DFT results

ScInNb2O8 [P2, no. 3] was studied in DFT-HSE06 (remark: doubtful: it includes the strain energy of another functional's geometry), where its ΔE_mix vs. P2/c InNbO4 and P2/c ScNbO4 equals 3.362 meV atom⁻¹.